Calculated properties

BaSrBi (#139); DFT-PBEsol; a-axis lattice constant 5.080 angstrom; unit cell dimension c 18.55 angstrom; mass density 6.020 g cm⁻³; average nearest-neighbor distance 3.428 angstrom; minimum interatomic distance 3.347 angstrom
CuAu-ordered Al0.5Ga0.5N (#115); DFT (LDA) (remark: doubtful: it includes the strain energy of another functional's geometry); enthalpy of mixing ΔH_mix from the F-43m end members GaN and AlN -3.091 meV per atom
ordered Ta0.5Nb0.5P (#44); DFT-PBE; lowest zone-center optical phonon frequency (negative if imaginary) 157.3 1/cm
(010) ordered PdSi0.5Ge0.5 surface (#26), thickness t = 6.2 Å; DFT (r2SCAN); surface energy γ 1.6 J/m^2
alpha-LiGaO2; DFT-PBE; G_VRH 72.49 GPa; E_VRH 182.0 GPa; single-crystal elastic constant C11 311.9 GPa; single-crystal elastic constant C12 92.29 GPa; single-crystal elastic constant C13 36.25 GPa; single-crystal elastic constant C33 203.9 GPa
hexagonal diamond Si (P63/mmc), (0001) surface, 19.1 Å film, hydrogen-capped; SCAN; VBM depth below vacuum 4.7 eV
ordered In0.5Al0.5P0.5Sb0.5 (#156), Si_P, 25% Si substitution; DFT-PBE; a-axis lattice constant 4.290 angstrom; unit cell dimension c 7.151 angstrom; average bond length at the dopant site (4 nearest neighbors) 2.549 angstrom; relative change in volume per atom 0.862 %
ordered Ge1.5Si1.5N4 (#146), Al_Ge, on 1 of 6 sublattice sites; PW91 (remark: doubtful); net magnetic moment of the simulation cell (spin only) 0.996 Bohr magnetons